SnZnCs2Te4 (space group #15) by r2SCAN+rVV10, from the elastic constants → polycrystalline P-wave velocity VP 2.40 km s⁻¹, shear-wave speed in the polycrystal 1.19 km s⁻¹, Debye temperature (TD) derived from the elastic tensor 112 K
MgThAsN (space group #129) by r2SCAN, from the elastic constants → polycrystalline P-wave velocity VP 4.32 km s⁻¹, shear-wave speed in the polycrystal 2.42 km s⁻¹, Debye temperature (TD) derived from the elastic tensor 284 K